Sn4CuAu3 [C2/m, no. 12] was studied in PW91, where its near-Fermi-level density of states (DOS, window half-width ≈ 0.2 eV) equals 0.327 states/eV per atom.

A 2D sheet of Bi3SbTe6 [Pm, no. 6] (2 monolayers) was studied in HSE06@PBE, where its E_vac − E_VBM equals 5.0 eV.

Within PET-MAD-S 1.6 (machine-learned potential), TiTaVMoSi8 [Pmm2] is found to have a formation enthalpy of -0.3 eV atom⁻¹.

Within DFT-PBEsol, Nb2LiNaO6 [R3, no. 146] is found to have an ω_max(Γ) of the simulation cell of 893.1 cm⁻¹ and a formation energy referenced to the R3c phases of LiNbO3 and NaNbO3 of 16.64 meV atom⁻¹.

Ca4Ti2SiGeO12 [I4/mmm] was studied in MACE-MPA-0+D3(BJ) (machine-learned potential), where its ω_max(Γ) of the simulation cell equals 954.1 cm⁻¹.

A Ta-for-Zr substitution (Ta_Zr) in MoZrS3Te [P3m1, no. 156] (1/4 substitution) was studied in MACE-MPA-0 (machine-learned potential) (remark: doubtful: it includes the strain energy of another functional's geometry), where its substitution energy E_sub equals 0.8 eV.

Within DFT (LDA), a Ni2PdPtSi2(11-20) slab [P3m1, no. 156] (d_slab = 3.9 Å) is found to have a surface energy γ of 1.8 J/m^2.

Within DFT-r2SCAN, Si2CGe [P3m1, no. 156] is found to have a near-Fermi-level density of states (DOS, window half-width ≈ 0.4 eV) of 0.127 states/eV per atom.

Within DFT-PBE, a WC-type molybdenum mononitride(11-20) slab (d_slab = 5.7 Å) is found to have an average nearest-neighbor distance of 2.091 Å, a z_max − z_min of the slab's atomic positions of 4.159 Å and a minimum nearest-neighbour distance of 2.060 Å.

a GeSiO4(110) slab [I41md, no. 109] (d_slab = 8.6 Å) was studied in PBEsol+D3(BJ), where its electron affinity χ equals 5.4 eV.

A 2D sheet of PtZrSn2S4Se4 was studied in DFT-r2SCAN, where its electron affinity χ equals 5.4 eV.

Within DFT-r2SCAN, a neutral Pb-on-S antisite (next to 3 Pb) in Pb6Zn2S3Se5 [Pm] (32-atom cell) is found to have a total spin moment m_s of the cell of 2.001 μB and a largest atomic spin magnetic moment of 0.361 μB.